First-principles data

Crystal	Case	Theory	Remark	Energy relative to 0.5 perovskite SrTiO3 + 0.5 perovskite LaAlO3 [meV per formula unit]
(001)-stacked superlattice of perovskite-structured SrTiO3 and LaAlO3	1:1 cation layers per repeat, no external stress	LDA	not checked against measurements	21.5